* In at the Σ19 (331)[1-10] symmetric tilt grain boundary in fcc Cu, one solute atom per 1.11 nm²: r2SCAN (remark: this method missed its lab check) E_seg at the most favorable segregation site, relative to a substitutional site in bulk Cu (negative if bound) -0.47 eV